Calculated properties

fluorinated α-Al2O3(1-102), with 8.2 terminal F and 8.2 bridging F per nm², etch step *AlF3 + *O + HF(g) + HF(g) → *AlF3-F + *O-H + HF(g), where F is shared with Al (HF splitting its H-F bond over AlF3 and O, with a second HF as the proton's relay), lateral cell area of 1.22 nm²
functional: RPBE//r²SCAN+rVV10
remark: not checked against measurements; the surface is metastable, as it has a lower form
reaction energy (from the separated reactants to the separated products): -0.78 eV

H elimination from adsorbed cyclo[C(CHCH₂)CHCHCHCH] to adsorbed cyclo[C(CHCH)CHCHCHCH] plus adsorbed H on the Al-terminated Ni₂Al₃(101̄1) surface
functional: r²SCAN+rVV10//rev-vdW-DF2
remark: not checked against measurements
reaction energy (each species adsorbed separately): 0.30 eV

reaction ZrCpCl3* + Al(CH3)3* → Al(CH3)3Cl* + ZrCpCl2* on Al-terminated D023-ZrAl3(110)
functional: optB88-vdW//rev-vdW-DF2
remark: this method puts whole depositions too far uphill
reaction energy (each species adsorbed separately): 0.08 eV

β-Si₃N₄(0001) functionalized with 6.0 NH₂ and 6.0 NH per square nanometer, reaction N-H* + N-Ta(NMe2)4* → (N)2Ta(NMe2)3* + HNMe2 (later ligand exchange; following N-H* + Ta(NMe2)5 → N-Ta(NMe2)4* + HNMe2; the grafted Ta is bonded to one NH of the surface), periodic cell with a 1.50 nm² cross section
functional: r²SCAN+rVV10
remark: not checked against measurements; may be largely strain
reaction energy (to the separated products): 0.96 eV
reaction energy (to the adsorbed products, before desorption): 0.67 eV
desorption energy of the gaseous product: 0.29 eV